Crystal  Symmetry  System  Method  Remark  Result
Mg2Cu3Ag intermetallic  R-3m  -  DFT (LDA)  -  cell volume per atom 14.5 Å^3/atom
SnSi4  Cm  +1% biaxial strain in the (010) plane  HSE06@PBE  -  calculated direct band gap 1.016 eV
GeTe  P63/mmc  -  DFT-r2SCAN  doubtful  average DOS within approximately ±0.2 eV of the Fermi level 0.136 states/eV per atom
MgHfO3 (magnesium hafnium oxide)  P4mm  -  MACE-MPA-0+D3(BJ) (machine-learned potential)  -  cell volume per atom 13.9 Å^3/atom
CuAu-ordered Ga2PAs  P-4m2  -1.6% biaxial strain in the (001) plane  PBE+D3  -  CBM effective mass 0.06 m_e
InGaAlSb3  P63mc  -  DFT-r2SCAN  -  mass per unit volume 5.129 g/cm3; mean nearest-neighbour distance 2.696 Å; unit cell dimension a 4.432 Å; lattice parameter c 21.95 Å; average Sb-site bond length (4 nearest neighbors) 2.725 Å
Ge2HfO8Zr  I-4  +1% biaxial strain parallel to (100)  DFT-PBE  -  lattice parameter c 10.75 Å; mass per unit volume 6.968 g/cm3; mean nearest-neighbour distance 1.856 Å; min. O–1NN distance 1.797 Å; first-shell O bond distance (max.) 1.801 Å; lattice strain perpendicular to the (100) planes -0.747 %
KNa5S6  Amm2  -  DFT-PBE  doubtful: it includes the strain energy of another functional's geometry  ΔE_f -0.82 eV/atom